[GGA-PBEsol] CuPN2 (I-42d), Au substituting for P, 1 in 8: ΔE_sub = 6.38 eV
[EV93] orthorhombic Mg-Au compound Mg₂Au (Pnma, no. 62), neutral gold antisite on the magnesium site (site 1 of 2), 24 atoms per supercell: N(E) within ~0.4 eV of EF = 0.312 states/eV per atom
[HSE12] Sn8Si4Ge11N (Amm2): N(E) within ~0.4 eV of EF = 0.123 states/eV per atom
[HSE] monoclinic MgSbSe₂I (010) (C2/m, no. 12), t_film = 6.1 Å: calculated band gap = 1.16 eV
[GGA-PBEsol] monoclinic Au-Ag-Sn compound Au₄Ag₂Sn₃ (C2/m, no. 12): N(E) within ~0.4 eV of EF = 0.304 states/eV per atom
[MACE-MPA-0 (machine-learned potential)] tetragonal Cu-In-Sn compound CuInSn (100) (P4/nmm, no. 129), t_film = 6.7 Å: surface energy γ = 0.48 J/m²
[MACE-MPA-0 (machine-learned potential)] orthorhombic Ta-Nb-Ni compound TaNbNi (Fddd, no. 70): G_VRH = 56.40 GPa, modulus of elasticity (Hill average) = 155.2 GPa, Poisson's ratio (Voigt–Reuss–Hill average) = 0.376, longitudinal sound speed in the polycrystalline material = 4.965 km s⁻¹, polycrystalline transverse sound velocity = 2.214 km s⁻¹, θD^el = 295.1 K
[HISS] CaPd3Au (Imma), neutral Au interstitial, 30-atom cell: N(E) within ~0.4 eV of EF = 0.264 states/eV per atom
[PBEsol+SOC] monoclinic GdP₅ (gadolinium phosphide) (P2₁/m, no. 11): magnetization M = 1.16 Bohr magnetons per atom
[HSE] tetragonal potassium tetrafluorozincate (K₂ZnF₄) (I4/mmm, no. 139), sulfur-for-fluorine substitution (6-fold site), 1 out of 20: calculated largest spacing between adjacent energy levels near the Fermi level = 3.329 eV, calculated E_LUMO − E_HOMO = 2.042 eV, cell spin magnetic moment = 1 μB, largest on-site spin moment = 0.625 μB
[LDA+SOC] fcc iron: N(E) within ~0.4 eV of EF = 1.801 states/eV per atom, largest on-site spin moment = 2.429 μB, maximum magnitude of the site-projected orbital moment = 0.078 μB; vs experimental value: ordered moment = 0.7 μB (fcc, for Fe, metastable fcc phase)
[r²SCAN] tetragonal W₃B₂ (tungsten boride) (P4/mbm, no. 127): N(E) within ~0.4 eV of EF = 0.410 states/eV per atom